Computed values

When a 3-atom Mo cluster on Mo(110), with half a layer of O in threefold hollows (2×1) (lowest form found, including any reaction with the surface) is calculated with RPBE (remark: the same calculation in r2SCAN+rVV10 missed its lab check; it reacts with the surface, and a lower structure may well be missing), the E/atom above the bulk metal is 0.79 eV.

We ran RPBE on a 3-atom Pd cluster on bare C54-TiSi2(001) (lowest form found, including any reaction with the surface) (remark: the same calculation in r2SCAN+rVV10 missed its lab check; may include a change of the surface itself; it reacts with the surface, and a lower structure may well be missing; this method wrongly makes the bulk metal magnetic; the thin slab distorts; the surface is metastable, as it has a lower form) and found that its E/atom above the bulk metal is -0.83 eV.

When Ru_4 on hydroxylated monoclinic HfO$_{2}$($\bar{1}$11) (2.3 terminal, 2.3 bridging OH per nm²) (lowest form found, unreacted with the surface) is calculated with r2SCAN+rVV10 (remark: this method missed its lab check; rests on an intact structure that is metastable against reacting with the surface), the E/atom above the bulk metal is 2.88 eV, the per-atom atomisation energy of the adsorbed cluster into gas-phase atoms, leaving the clean slab is 3.79 eV and the energy to split into supported clusters of 2 and 2 atoms is 3.06 eV.

We ran DFT-PBEsol on a supported Co_5 cluster on bare m-ZrO$_{2}$($\bar{1}$11) (lowest form found, unreacted with the surface) (remark: the same calculation in r2SCAN+rVV10 missed its lab check) and found that its E/atom above the bulk metal is 1.89 eV, its per-atom atomisation energy of the adsorbed cluster into gas-phase atoms, leaving the clean slab is 3.93 eV and its energy to split into supported clusters of 3 and 2 atoms is 2.56 eV.